Calculated properties

Within LAK with a full core hole on r2SCAN geometries, an O atom (neighbours Ga at 1.84 Å (which has 4 O), Ga at 1.91 Å (5 O), Zn at 2.02 Å (5 O)) in amorphous InGaZnO4 generated with a cooling rate of 270 K/ps (no defects, quench #5, broadening = 1 eV, energy calibrated to expt. ZnO peak) (remark: such values missed their lab check; a learned potential made the glass) is found to have an onset of the O K-edge absorption (where the cross-section reaches 0.25 Mb) of 532.18 eV, a centroid of the O K-edge absorption (over 528 to 548 eV) of 538.95 eV, a peak energy of the O K-edge absorption (1st of 3 peaks) of 534.3 eV, a peak energy of the O K-edge absorption (2nd of 3 peaks) of 537.9 eV and a peak energy of the O K-edge absorption (3rd of 3 peaks) of 545.5 eV.